{"compound": "Sn₂P₂S₆", "space_group": "P3̄1m", "system": "ISPIN = 1", "method": "r2SCAN+rVV10", "E_f [eV atom⁻¹]": -0.3}
{"compound": "Ca₁₀As₆O₂₆(011̄1) slab", "space_group": "P3̄", "method": "r²SCAN", "remark": "may be polar", "surface energy [J/m^2]": 0.9}
{"compound": "Nb₆O", "space_group": "P4₂/mnm", "method": "r²SCAN", "K0 [GPa]": 196}
{"compound": "TiAlLaSrO₆", "space_group": "R3", "method": "HSE06", "atomic volume [Å³ per atom]": 11}
{"compound": "Rb3LiHf11Te24", "space_group": "P-1", "system": "interstitial Cu", "method": "r2SCAN+rVV10", "remark": "may include the filling of a band", "single-atom copper binding energy in the host [eV]": -0.02}
{"compound": "Cu₄Pt₆Ir₅", "space_group": "P3m1", "method": "r²SCAN", "net magnetization [μ_B/atom]": 0.0}
{"compound": "ScAlB₂O₆", "space_group": "P2/c", "method": "HSE06", "calculated VBM–CBM gap [eV]": 6.5}
{"compound": "MgCdSn2As4", "space_group": "I-4", "system": "(001) surface", "method": "r2SCAN+rVV10", "surface energy [J/m^2]": 0.8}
{"compound": "SnLa₂O₂", "space_group": "I4/mmm", "method": "r²SCAN", "degree of flatness of the equilibrium particle shape": 1.11, "Wulff shape elongation": 1}
{"compound": "Al₃InN₄(0 1 0) slab", "space_group": "Cm", "method": "r²SCAN", "surface energy [J/m^2]": 2.0}
{"compound": "AlY₃O₆", "space_group": "Cmc2₁", "method": "HSE06", "calculated minimum vertical gap between the valence and conduction bands [eV]": 6.24, "theoretical density [g/cm^3]": 4.98, "formation energy ΔEcp relative to the most competing phases [meV/atom]": 18}
{"compound": "SrLaCdNbO6", "space_group": "P21", "method": "HSE06", "E_f [eV atom⁻¹]": -2.8}
{"compound": "ReW₂Si₆", "space_group": "C222", "method": "r²SCAN", "E_f [eV atom⁻¹]": -0.2}
{"compound": "Cu4Al20TeS31", "space_group": "R3m", "method": "r2SCAN+rVV10", "atomic volume [Å³ per atom]": 18}
{"compound": "Al₂Ti₆N", "space_group": "I4/mmm", "method": "r²SCAN", "remark": "the magnetic order is undecided", "net magnetization [μ_B/atom]": 0.1}
{"compound": "Ti₂CaBaO₆", "space_group": "R3", "system": "ion: H, by: interstitial, directions: 3", "method": "HSE06 (on a learned potential's structures, which DFT didn't relax again where its forces were small, with any size correction from that potential's own relaxations, and in HSE06's lattice)", "Em (H_i, 3D, HSE06) [eV]": 0.38}
{"compound": "Bi₂AuRh", "space_group": "P3̄m1", "method": "r²SCAN", "atomic volume [Å³ per atom]": 23}
{"compound": "Nb₅Si₂S₄(0 0 1) slab", "space_group": "I4/mcm", "method": "r²SCAN", "surface energy [J/m^2]": 0.0}
{"compound": "Y₄Gd₃CaN₈(1 1 0) slab", "space_group": "I4/mmm", "method": "r²SCAN", "surface energy [J/m^2]": 1.0}
{"compound": "V₂Cr₂AlLiO₈", "space_group": "Imm2", "method": "r2SCAN+U", "largest atom-resolved magnetic moment [μB]": 2.37, "μ0M [T]": 0.17, "energy of the lowest non-ferromagnetic order relative to the ferromagnetic state [meV per magnetic atom]": -60}
{"compound": "Ir₃SrGe₃(0 0 1) slab", "space_group": "I4/mmm", "method": "r²SCAN", "surface energy [J/m^2]": 0.4}
{"compound": "CsCl-type LaZn", "space_group": "Pm-3m", "system": "(110) surface", "method": "r²SCAN", "surface energy [J/m^2]": 0.8}
{"compound": "Fe₂MnS₄", "space_group": "I4̄", "method": "HSE06", "calculated minimum vertical gap between the valence and conduction bands [eV]": 2.37}
{"compound": "Zn₃SeS₂", "space_group": "Imm2", "method": "r²SCAN", "atomic volume [Å³ per atom]": 21}
{"compound": "NaCsSi₂", "space_group": "I4₁/acd", "method": "HSE06", "calculated minimum vertical gap between the valence and conduction bands [eV]": 1.64, "calculated Eg^SOC [eV]": 1.47}
{"compound": "AgBa₂O₃", "space_group": "Immm", "method": "r2SCAN+rVV10", "E_f [eV atom⁻¹]": -2.1}
{"compound": "Mn₂O₃", "space_group": "R3̄", "method": "r2SCAN+U", "net magnetization [μ_B/atom]": 0.0}
{"compound": "HfRu₂Ge", "space_group": "Fm3̄m", "method": "HSE06", "net magnetization [μ_B/atom]": 0.0}
{"compound": "Ag15CuCd8Ge8Se32", "space_group": "P1", "method": "HSEsol", "atomic volume [Å³ per atom]": 26}
{"compound": "YZr2O5Cl", "space_group": "P21/c", "method": "HSE06", "calculated VBM–CBM gap [eV]": 5.2}
{"compound": "orthorhombic InLiSe₂", "experimental value": "density = 4.47 g/cm³ (orthorhombic)", "method": "r2SCAN+rVV10", "theoretical density [g/cm^3]": 4.47, "formation energy ΔEcp relative to the most competing phases [meV/atom]": -55, "atomization energy per atom [eV atom⁻¹]": 3.44}
{"compound": "Pt₃Ru₄", "space_group": "R3̄m", "method": "r²SCAN", "E_f [eV atom⁻¹]": 0.0}